Simulation summary

Within MACE-MPA-0 (machine-learned potential), SnSiGe$_{2}$ [P6$_{3}$mc] (+1.6% biaxial (0001) strain at constant perpendicular cell length) is found to have an energy relative to the unstrained cell of 5.573 meV/atom and a mean in-plane stress, positive in tension of 2.087 GPa.